Simulation summary

Q: What does rev-vdW-DF2//r²SCAN+rVV10 give for the reaction PH2* + H* → PH* + H2(g) (elimination from an adsorbed fragment; the group's H leaves with the other site's H) at two bonded surface atoms (Ge-PH2 and Ge-H) on otherwise saturated H/Si(110) surface (1.25 nm² supercell) (remark: not checked against measurements; its electronic state is in doubt; the path's product lies well above the lowest)?
A: The backward activation energy from the adsorbed product complex is -0.06 eV.

Q: What does r²SCAN+rVV10 give for an As dangling bond (backed by one Al, one Ga and one In) near the interface of Al2O3 on As-terminated In0.5Ga0.5As(001) (1.1 Å into the In0.5Ga0.5As from interface 1, the upper As-terminated (001) face of In0.5Ga0.5As against Al2O3, total charge 0, reaction: As-H + H′2 → As-H′ + HH′) (remark: one path at one site in one model; an end point may not be fully relaxed; more than one step, with one saddle converged; the path dips below its end; not checked against measurements)?
A: The Ea,rev is 0.71 eV.

Task: estimate the rev-vdW-DF2//r²SCAN+rVV10 result for the reaction O-H* + SiH3(NiPr2) → O-SiH3* + HNiPr2 (first ligand exchange) on monoclinic HfO2(-111) surface, hydroxylated to 2.3 terminal OH nm⁻² and 2.3 bridging OH nm⁻², with 2.3 H2O nm⁻² (1.31 nm² surface cell) (remark: r2SCAN+rVV10 missed its lab check on barriers; a higher saddle may lie on the way; the by-product is still bonded).
Answer: backward barrier from the adsorbed products 0.76 eV

Task: estimate the ωB97M-V//r²SCAN+rVV10 with a CCSD(T) cluster correction result for the etch step (*O)2SiF2 + HF(g) + NH3(g) → (*O)SiF3 + *OH + NH3(g) (HF breaking the Si-O back bond, with NH3 as the proton's relay) on hydroxylated α-quartz SiO2(0001) with 9.7 geminal silanols per nm² (1.44 nm² surface cell) (remark: r2SCAN+rVV10 missed its lab check on barriers; a barrierless path may exist; a higher saddle may lie on the way; the saddle covers only a later part of the step; the saddle covers only part of the step).
Answer: backward barrier from the adsorbed product state 0.31 eV